Simulation summary

Q: What does r2SCAN meta-GGA give for tantalum replacing niobium in Zr4NbZn3 (No. 123) (1 out of 4)?
A: The a-axis lattice constant is 3.387 Å, the lattice constant c is 13.22 Å, the average distance from the dopant site to its 14 nearest neighbors is 3.119 Å and the per-atom volume change ΔV/V_0 is 0.066 %.

Task: estimate the DFT (PBEsol) result for Si substituting for Al (site 1 of 5) in Ga3Al5As4Sb4 (P1) (1 in 10).
Answer: a-axis lattice constant 4.201 Å, unit cell dimension b 9.341 Å, lattice constant c 11.05 Å, average distance from the dopant site to its 4 nearest neighbors 2.536 Å and per-atom volume change ΔV/V_0 -0.157 %

Q: What does HSE06 hybrid DFT give for carbon replacing zinc in zinc telluride (No. 181) (1 out of 12)?
A: The a-axis lattice constant is 4.287 Å, the lattice constant c is 9.664 Å, the average distance from the dopant site to its 4 nearest neighbors is 2.484 Å and the per-atom volume change ΔV/V_0 is -2.402 %.

Task: estimate the r2SCAN meta-GGA result for Rh2Cu2Zn3 (R-3m).
Answer: a-axis lattice constant 4.149 Å and lattice constant c 18.15 Å

Task: estimate the r2SCAN meta-GGA result for selenium replacing sulfur in titanium monosulphide (No. 194) (Se doping level: 12.5%).
Answer: a-axis lattice constant 3.293 Å, lattice constant c 6.448 Å, average distance from the dopant site to its 6 nearest neighbors 2.560 Å and per-atom volume change ΔV/V_0 2.077 %

Task: estimate the r2SCAN meta-GGA result for O substituting for N (site 1 of 2) in Ga5AlN2P4 (Cm) (1 in 6).
Answer: a-axis lattice constant 13.52 Å, unit cell dimension b 3.699 Å, lattice constant c 8.585 Å, average distance from the dopant site to its 4 nearest neighbors 2.231 Å and per-atom volume change ΔV/V_0 1.395 %

Task: estimate the r2SCAN meta-GGA result for Pd substituting for Al (site 2 of 2) in D022 TiAl3 (I4/mmm) (1 in 27).
Answer: a-axis lattice constant 3.827 Å, lattice constant c 8.542 Å, average distance from the dopant site to its 12 nearest neighbors 2.783 Å and per-atom volume change ΔV/V_0 -0.047 %

Q: What does r2SCAN meta-GGA give for AgCuZn2 (No. 119)?
A: The a-axis lattice constant is 3.724 Å and the lattice constant c is 8.112 Å.

Task: estimate the r2SCAN meta-GGA result for antimony replacing tellurium (next to 3 Cd and 1 Mg) in MgCd3S3Te (No. 8) (1 out of 4).
Answer: a-axis lattice constant 28.07 Å, unit cell dimension b 4.173 Å, lattice constant c 7.380 Å, average distance from the dopant site to its 4 nearest neighbors 2.754 Å and per-atom volume change ΔV/V_0 -0.333 %

Q: What does r2SCAN meta-GGA give for WMo2Cr (No. 123)?
A: The a-axis lattice constant is 3.091 Å and the lattice constant c is 6.169 Å.

Task: estimate the DFT (PBEsol) result for MoIr2Co (Amm2).
Answer: a-axis lattice constant 4.255 Å, unit cell dimension b 5.407 Å and lattice constant c 9.276 Å

Q: What does r2SCAN meta-GGA give for Zr substituting for Ti in TiB2 (P-3m1) (1 in 18)?
A: The a-axis lattice constant is 3.034 Å, the lattice constant c is 3.245 Å, the average distance from the dopant site to its 12 nearest neighbors is 2.427 Å and the per-atom volume change ΔV/V_0 is 1.307 %.